{"formula": "CoAl", "sg": "Pmmn", "case": "(100) surface, 9.4 Å film", "xc": "PBE", "surface energy [J/m²]": 1.94}
{"formula": "2H-molybdenum ditelluride", "sg": "P63/mmc, no. 194", "case": "I substitutional on Te (ITe), 1 in 16", "xc": "rev-vdW-DF2", "lattice constant a [Å]": 3.536, "lattice constant c [Å]": 14.01, "mean distance from the doped site to its 3 nearest neighbours [Å]": 2.773, "change in volume per atom [%]": -0.151}